Task: estimate the r2SCAN, with independent particles result for AsPr$_3$Se$_2$ (P-3m1).
Answer: k$_{film}$(193 nm) 1.98, optical constant n of the film at a wavelength of 193 nm 2.09 and layer thickness d (OD = 3, λ = 193 nm) 53 nm

Task: estimate the DFT (r2SCAN) result for gallium aluminum oxide (GaAlO$_3$) (R-3) (temperature: 300, grain: 20).
Answer: κ$_L$ along the highest-κ direction at 300 K (r2SCAN, BTE) 17.47 W/m·K, lattice contribution to the thermal conductivity at 300 K (directional average, single isotope per element, r2SCAN + BTE) 16.04 W/m·K, 4ph scattering rate Γ$_{4ph}$ normalised by the total rate for heat-carrying modes at 300 K (BTE with r2SCAN force constants) 3.6 %, Λ$_{50}$ at 300 K (phonon BTE, r2SCAN) 65.3 nm, a-axis lattice thermal conductivity at 300 K (r2SCAN, phonon BTE) 15.14 W/m·K and r2SCAN lattice thermal conductivity κ$_L$ in the b direction at 300 K from the phonon Boltzmann equation 15.14 W/m·K

Q: What does hybrid DFT (HSE06) give for ZnSiF6 (R-3)?
A: The calculated minimum vertical gap between the valence and conduction bands is 8.77 eV.

Q: What does an optimally tuned hybrid (PBE-based, with a spin-orbit correction) give for AsAuS (Pca2$_1$)?
A: The calculated difference between the minimum direct gap and the fundamental gap with the optimally tuned hybrid functional is 0.26 eV.